First-principles data

Compound; Case; Functional; Remark; Result
vacancy-compensated Sc-doped HfO2 (monoclinic, P21/c) with 6.25% Sc on cation sites and 1.56% vacancies on O sites; polar-phase (111) in-plane lattice, ε_∥ = -2%, this phase in its lowest-energy epitaxial orientation, single quasirandom Hf30Sc2O63 supercell; r2SCAN+rVV10; the monoclinic phase is strongly distorted; "ECN(Sc) 5.6; mean bond distance of Sc to its bonded neighbours 2.091 Å; ECN(Hf) 6.4; mean bond distance of Hf to its bonded neighbours 2.108 Å; ECN(O) 3.3; mean bond distance of O to its bonded neighbours 2.111 Å"
polar orthorhombic (Pca21) Hf0.5Zr0.5O2 with Sc on 6.25% of the cation sites and compensating vacancies on 1.56% of the O sites; (111) epitaxial film, -1% biaxial strain, alloy modeled by one Hf15Zr15Sc2O63 SQS; r2SCAN+rVV10; -; "ECN(Sc) 6.3; mean bond distance of Sc to its bonded neighbours 2.131 Å; ECN(Hf) 6.7; mean bond distance of Hf to its bonded neighbours 2.123 Å; ECN(Zr) 6.7; mean bond distance of Zr to its bonded neighbours 2.135 Å"
GdScO3 crystallized in a perovskite lattice; (001) epilayer with -2% biaxial strain, sp. gr. P21/m; r2SCAN+rVV10; not checked against measurements; "effective co-ordination number of scandium 6; maximum displacement d_max of Sc from its ideal site 0.00 Å; maximum displacement d_max of O from its ideal site 0.74 Å"
rutile TiO2 with 2 Sc for Ti and 1 O vacancy in 8 formula units; lowest arrangement found, stress-free, space group Imm2; r2SCAN+rVV10; not checked against measurements; "effective co-ordination number of scandium 6; maximum displacement d_max of Sc from its ideal site 0.10 Å; maximum displacement d_max of O from its ideal site 0.16 Å"